According to r2SCAN, Li6Ba4TaNbN8 (space group C2) has a median optical transition energy of 6.154 eV. At the r2SCAN level, ordered Si1.5Ge0.5C3 (space group Cm) (uniaxial ε_[100] = +2.4%, ε_⊥ = 0) shows a median optical transition energy of 7.248 eV, an elastic strain energy of 9.931 meV/atom and a uniaxial normal stress (compression negative) of 13.20 GPa. At the HSE06+BSE level, SrBaNH (space group P63mc) (lattice parameters set to BaCaNH values) shows a median optical transition energy of 4.672 eV. At the r2SCAN level, HgCdBe6S8 (space group F-43m) shows a median optical transition energy of 7.251 eV. At the r2SCAN+D4 level, N (space group C2221) (at 0.5 GPa) shows a median optical transition energy of 12.10 eV. According to PBEsol, HfSrSe3 (space group Amm2) has a median optical transition energy of 2.867 eV. At the PBEsol level, cubic Sn2Bi2O7 (uniaxially strained by -1% along [110]) shows a median optical transition energy of 5.943 eV, an elastic strain energy of 0.900 meV/atom and a uniaxial normal stress (compression negative) of -1.972 GPa. According to MS1, PoBiBr (space group P3m1) has a median optical transition energy of 3.060 eV. According to MS1, AlSeCl (space group Pmmn) has a median optical transition energy of 7.491 eV. At the HSE06+BSE level, GeO2 (space group Ama2) shows a median optical transition energy of 9.370 eV. According to r2SCAN, scheelite-type VLuO4 (uniaxially strained by +2% along [110]) has a median optical transition energy of 6.814 eV, an elastic strain energy of 2.321 meV/atom and a uniaxial normal stress (compression negative) of 3.483 GPa. At the PBEsol level, Zn2Cd2MgO5 (space group C2) shows a median optical transition energy of 3.552 eV and a ΔE relative to the I-4m2 configuration of -1.333 meV/atom. According to r2SCAN, CdHg3Zn3Te7 (space group R3m) has a median optical transition energy of 3.722 eV. According to MGGAC, SiBr4 (space group I-43m) has a median optical transition energy of 10.64 eV. According to TM, AlGa2B2N5 (space group Imm2) has a median optical transition energy of 8.951 eV. At the PBEsol level, Ca4O2TeSe (space group Amm2) shows a median optical transition energy of 5.408 eV. According to r2SCAN, Ag2GeSTe2 (space group Cmc21) (+0.8% uniaxial strain along [100]) has a median optical transition energy of 2.926 eV, an elastic strain energy of 0.168 meV/atom and a uniaxial normal stress (compression negative) of 0.255 GPa. At the SCAN level, Pb2ZrCaO6 (space group F-43m) shows a median optical transition energy of 6.351 eV. According to PBEsol, Sn2Ba3GeF18 (space group R32) has a median optical transition energy of 13.27 eV. At the r2SCAN level, pyrite-type GeN2 shows a median optical transition energy of 8.701 eV. At the rSCAN level, TlPS3 (space group Immm) shows a median optical transition energy of 5.813 eV. According to PBEsol, BiSbSi2O7 (space group C2) has a median optical transition energy of 6.984 eV. According to r2SCAN, Sc2SSe2 (space group I41md) (at a pressure of 2 GPa) has a median optical transition energy of 5.132 eV. At the HSE06 level, HfCdF6 (space group P4/mmm) (P4/mmm ordering, 33% unlike pairs) shows a median optical transition energy of 13.79 eV. At the PBEsol level, lithium niobate-type ZnGeO3 (ε_biax = -1.6% in the (11-20) plane) shows a median optical transition energy of 9.140 eV, an elastic strain energy of 6.233 meV/atom and an average in-plane normal stress (+ tensile, − compressive) of -6.425 GPa. At the r2SCAN level, post-perovskite MgGeO3 (space group Cmcm) (ε_biax = +1% in the (100) plane) shows a median optical transition energy of 11.39 eV, an elastic strain energy of 2.319 meV/atom and an average in-plane normal stress (+ tensile, − compressive) of 4.551 GPa. At the r2SCAN level, CuAsN2 (space group Fdd2) (I-42d ordering) shows a median optical transition energy of 3.787 eV. According to r2SCANh, IrAsTe (space group Pca21) (uniaxial ε_[010] = -2.25%, ε_⊥ = 0) has a median optical transition energy of 4.503 eV. At the r2SCAN-L level, LaLi3As2 (space group P-3m1) shows a median optical transition energy of 3.404 eV. At the G0W0+BSE level, AlInIr2Ti2Mg2 (space group P-4m2) (ε_biax = -0.5% in the (001) plane) shows a median optical transition energy of 2.677 eV. According to r2SCAN, Rb2KYF6 (space group Fm-3m) has a median optical transition energy of 16.77 eV. At the optB88-vdW level, Sr4GeSeI2 (space group P2/m) shows a median optical transition energy of 2.618 eV.